First-principles data

| formula | space group | system | method | result |
|---|---|---|---|---|
| Pt3Ge2 | #63 | - | r²SCAN+rVV10 | r2SCAN+rVV10 work of adhesion W_ad with Cu(001) 2.90 J m-2; wetting ratio with the copper (001) surface calculated using r2SCAN with the rVV10 van der Waals correction 0.71 |
| Ta5(NH2)N8 | #12 | partner: Cu(001) | r²SCAN+rVV10 | r2SCAN+rVV10 work of adhesion W_ad with Cu(001) 0.50 J m-2; wetting ratio with the copper (001) surface calculated using r2SCAN with the rVV10 van der Waals correction 0.12; γ_int with Cu(001) (r²SCAN+rVV10) 2.22 J m-2 |
| DyCo2SiB | #123 | partner: Cu(001) | r²SCAN+rVV10 | r2SCAN+rVV10 work of adhesion W_ad with Cu(001) 3.45 J m-2 |
| CsScHf3Zr8N16 | R-3m | partner: Cu(001) | r²SCAN+rVV10 | r2SCAN+rVV10 work of adhesion W_ad with Cu(001) 0.15 J m-2; wetting ratio with the copper (001) surface calculated using r2SCAN with the rVV10 van der Waals correction 0.04; γ_int with Cu(001) (r²SCAN+rVV10) 2.15 J m-2 |
| Ga2Ti2O7 | #12 | partner: Cu(001) | r²SCAN+rVV10 | r2SCAN+rVV10 work of adhesion W_ad with Cu(001) 0.69 J m-2; wetting ratio with the copper (001) surface calculated using r2SCAN with the rVV10 van der Waals correction 0.17; γ_int with Cu(001) (r²SCAN+rVV10) 2.17 J m-2 |
| ErTaIr6 | P4/mmm | partner: Cu(001), face: (0 0 1) | r²SCAN+rVV10 | r2SCAN+rVV10 work of adhesion W_ad with Cu(001) 4.09 J m-2; wetting ratio with the copper (001) surface calculated using r2SCAN with the rVV10 van der Waals correction 1.00 |
| HfNF | #20 | partner: Cu(001) | r²SCAN+rVV10 | r2SCAN+rVV10 work of adhesion W_ad with Cu(001) 0.30 J m-2 |
| Ni9Ge2Si | #123 | partner: Cu(001) | r²SCAN+rVV10 | r2SCAN+rVV10 work of adhesion W_ad with Cu(001) 4.98 J m-2; wetting ratio with the copper (001) surface calculated using r2SCAN with the rVV10 van der Waals correction 1.22 |